DFT results

Compound & Case & Method & Result \\
\hline
second transition state in the aqueous cleavage of the Ge-Ge bond of Ge(GeH3)(OH)2-GeH3 (a cluster model of germanium) by water (helped by NH3) & 3 further explicit waters, etchant at 1 mol/L, associative path; at this point: Ge-Ge breaks & B3LYP-D4/C-PCM & length of the Ge–Ge bond to the leaving group 3.294 angstrom; magnitude of the imaginary wavenumber 55 cm⁻¹ \\
GeH(GeH₃)₂-GeH₃(aq) & starting structure, before any attack on the bond at the dash & B3LYP-D4/C-PCM & length of the Ge–Ge bond to the leaving group 2.438 angstrom \\
third intermediate in the aqueous cleavage of the Ge-Ge bond of Ge(SiH3)2(OH)-GeH3 (a cluster model of SiGe) by water & 3 further explicit waters, in pure water, associative path; at this point: with the bond broken and a new group on the center & B3LYP-D4/C-PCM & length of the Ge–Ge bond to the leaving group 4.192 angstrom \\
the second transition state in the aqueous oxidation of the Ge-Ge bond of Ge(GeH3)F2-GeH3 (a cluster model of germanium) by H2O2 & 3 further explicit waters, etchant at 1 mol/L, multistep oxidation; at this point: Ge-O forms, Ge-Ge breaks and O-O breaks & B3LYP-D4/C-PCM & length of the Ge–Ge bond to the leaving group 2.548 angstrom; magnitude of the imaginary wavenumber 498 cm⁻¹ \\